| compound | space group | system | theory | remark | dipolar hyperfine constant T for ⁴⁷Ti (A∥ = a_iso + 2T) [MHz] |
|---|---|---|---|---|---|
| o-HfO2 | Pca2_1 | H_i-Ti_Hf associate, charge -2, spin 1/2, about C1 symmetry, nucleus: Ti with 7 O at 2.08 to 2.47 Å, part of the defect and with the most spin | HSE | transition-metal guests' couplings missed their lab check; the electron may be partly the host's own; the orbital term is left out, and may be large | 16.8 |